First-principles data

crystal & symmetry & case & functional & result & measured \\
\hline
AuNiZn₂ & #225 & - & DFT (r2SCAN) & net magnetization 0.00 μB/atom & - \\
Zr6Sb2As & P-62m & - & DFT (r2SCAN) & volume per atom 21.8 Å³ per atom & - \\
B₄Na₂O₇ & #5 & - & DFT (r2SCAN) & ΔE_f -2.43 eV per atom & B4Na2O7 (phase not stated): formation enthalpy = -3291.1 kJ/mol (298 K) \\
Ag₂AuCl₅ & #2 & - & hybrid DFT (HSE06) & calculated minimum vertical gap between the valence and conduction bands 2.31 eV & - \\
C₂LuO₆Tl & #15 & - & PBE0 & net magnetization 0.00 μB/atom & - \\
Ca2FeAlPO3 & P4/nmm & - & DFT (r2SCAN) & ρ_calc 3.93 g/cm3; ΔE vs. competing phases -17 meV per atom; E_coh per atom 5.56 eV per atom; electronic density of states at the Fermi level N(E_F) 0.02 per eV per atom & - \\
AsCl₅ & #215 & - & DFT (r2SCAN) & ρ_calc 2.16 g/cm3; ΔE vs. competing phases 47 meV per atom; E_coh per atom 2.11 eV per atom & - \\
CdFeF4 & P2/c & start: HSE06 & G0W0@HSE06 & G₀W₀(HSE06) fundamental gap 3.94 eV; minimum direct quasiparticle gap within a single spin channel (G_0W_0, HSE06 starting point) 4.03 eV; spin splitting of the conduction band edge (HSE06+G0W0) 0.00 eV; VBM exchange splitting ΔE_ex (G₀W₀/HSE06) 0.00 eV & - \\
BC₂Sc₂ & #139 & - & r2SCAN+rVV10 & ΔE_f -0.72 eV per atom & - \\
Al₂CsI₇ & #43 & - & DFT (PBE) & volume per atom 86.8 Å³ per atom & - \\
O₅PaTa & #28 & - & DFT (r2SCAN) & ε_s 22.7 & - \\
AgAsRb₂Se₄ & #121 & - & r2SCAN+rVV10 & ΔE_f -0.68 eV per atom & - \\